Calculated properties

La3Nb3O14Sr2 (space group P2_1) by r2SCAN => mass per unit volume 5.68 g cm⁻³, E_compound − E_competing phases 22 meV per atom, E_coh 6.74 eV/atom
MgAl4Ti5N10 (space group P3m1) by r2SCAN => mass per unit volume 4.20 g cm⁻³, E_compound − E_competing phases 63 meV per atom, E_coh 6.06 eV/atom, N(EF) 0.22 per eV per atom
Y4C5 (space group Pbam) by r2SCAN => mass per unit volume 4.77 g cm⁻³, E_compound − E_competing phases 0 meV per atom, E_coh 6.53 eV/atom, N(EF) 0.35 per eV per atom
C3SiTi4 MAX phase by PBEsol => mass per unit volume 4.70 g cm⁻³, N(EF) 0.34 per eV per atom; vs observed: density 4.59 g/cm³ (theoretical density from lattice parameters)
CaN2O2Y3 (space group C2/m) by r2SCAN => mass per unit volume 5.35 g cm⁻³, E_coh 6.29 eV/atom, N(EF) 0.163 per eV per atom
MnNi5O12Ti2 (space group R3) by r²SCAN+U => mass per unit volume 5.44 g cm⁻³, E_compound − E_competing phases 23 meV per atom
Cu5Te4 (space group Amm2) by r2SCAN => mass per unit volume 7.19 g cm⁻³, E_compound − E_competing phases 6 meV per atom, E_coh 3.25 eV/atom, N(EF) 0.41 per eV per atom
GeIn2LiSb (space group I2_12_12_1) by r²SCAN+rVV10 => mass per unit volume 5.43 g cm⁻³, E_coh 3.00 eV/atom, N(EF) 0.001 per eV per atom
SrPbTi2O6 (space group I4mm) by r²SCAN+rVV10 => mass per unit volume 6.67 g cm⁻³, E_compound − E_competing phases 6 meV per atom, E_coh 6.26 eV/atom
Al2Mg4Te7 (space group P2_1) by r2SCAN => mass per unit volume 3.98 g cm⁻³, E_compound − E_competing phases 21 meV per atom, E_coh 3.16 eV/atom
Co3S4Zn (space group P3m1) by r2SCAN => mass per unit volume 4.15 g cm⁻³, E_compound − E_competing phases 32 meV per atom, E_coh 4.03 eV/atom
NiAs-type rhodium monotelluride by vdW-DF-cx => mass per unit volume 9.71 g cm⁻³, E_compound − E_competing phases 48 meV per atom, N(EF) 0.59 per eV per atom
RbPbF3 (space group Amm2) by r²SCAN+rVV10 => mass per unit volume 5.68 g cm⁻³, E_coh 4.00 eV/atom
Re2TiW3 (space group P-3m1) by r2SCAN => mass per unit volume 17.46 g cm⁻³, E_compound − E_competing phases 46 meV per atom, E_coh 7.50 eV/atom, N(EF) 0.42 per eV per atom
CsKP2Pd (space group Cmcm) by r²SCAN+rVV10 => mass per unit volume 4.10 g cm⁻³, E_compound − E_competing phases -26 meV per atom, E_coh 3.32 eV/atom
K4CaI6 (space group R-3c) by r²SCAN+rVV10 => mass per unit volume 3.49 g cm⁻³, E_compound − E_competing phases 14 meV per atom, E_coh 3.06 eV/atom
Ir9Si5 (space group P-3m1) by r2SCAN => mass per unit volume 15.30 g cm⁻³, E_compound − E_competing phases 18 meV per atom, E_coh 6.84 eV/atom, N(EF) 0.63 per eV per atom
Al2GeNa2Sb (space group P4mm) by vdW-DF3-opt2 => mass per unit volume 3.42 g cm⁻³, E_compound − E_competing phases 71 meV per atom, N(EF) 0.27 per eV per atom
C3Nb2Zr (space group P6_3/mmc) by r2SCAN => mass per unit volume 7.22 g cm⁻³, E_compound − E_competing phases 102 meV per atom, E_coh 7.57 eV/atom, N(EF) 0.29 per eV per atom
InNb5SnTa (space group Pmm2) by r2SCAN => mass per unit volume 9.77 g cm⁻³, E_compound − E_competing phases 46 meV per atom, E_coh 5.84 eV/atom, N(EF) 1.29 per eV per atom
C6F5Sr3 (space group P-6m2) by r2SCAN => mass per unit volume 4.20 g cm⁻³, E_coh 6.21 eV/atom, N(EF) 0.122 per eV per atom
As2Mg2Pb (space group P-3m1) by r²SCAN+rVV10 => mass per unit volume 5.55 g cm⁻³, E_compound − E_competing phases 10 meV per atom, E_coh 3.12 eV/atom
NaNbSe2 (space group P6_3/mmc) by r²SCAN+rVV10 => mass per unit volume 5.64 g cm⁻³, E_compound − E_competing phases -41 meV per atom, E_coh 4.53 eV/atom
HfMoS2Te2 (space group P3m1) by r2SCAN => mass per unit volume 6.36 g cm⁻³, E_compound − E_competing phases 7 meV per atom, E_coh 4.79 eV/atom
O5Si2Zn (space group Cccm) by r2SCAN => mass per unit volume 2.89 g cm⁻³, E_compound − E_competing phases 36 meV per atom, E_coh 5.78 eV/atom
Ag3Al10Na4Si4 (space group P4/nmm) by r2SCAN => mass per unit volume 3.31 g cm⁻³, E_compound − E_competing phases 26 meV per atom, E_coh 3.29 eV/atom, N(EF) 0.19 per eV per atom
Ni17Si7Ti6 (space group Fm-3m) by r2SCAN => mass per unit volume 7.06 g cm⁻³, E_compound − E_competing phases 11 meV per atom, E_coh 5.35 eV/atom, N(EF) 0.47 per eV per atom
Au3Cs (space group R-3m) by rev-vdW-DF2 => mass per unit volume 9.72 g cm⁻³, E_compound − E_competing phases 15 meV per atom, N(EF) 0.29 per eV per atom
O11Sc2Si4 (space group P-1) by r2SCAN => mass per unit volume 3.22 g cm⁻³, E_compound − E_competing phases 33 meV per atom, E_coh 6.67 eV/atom
AsGe2Si (space group R-3m) by r²SCAN+D4 => mass per unit volume 4.57 g cm⁻³, E_compound − E_competing phases 60 meV per atom
GeSc2Se4 (space group R-3m) by r2SCAN => mass per unit volume 4.64 g cm⁻³, E_coh 4.52 eV/atom
AlNaTe2 (space group I4/mcm) by r²SCAN+rVV10 => mass per unit volume 4.42 g cm⁻³, E_compound − E_competing phases -5 meV per atom, E_coh 3.28 eV/atom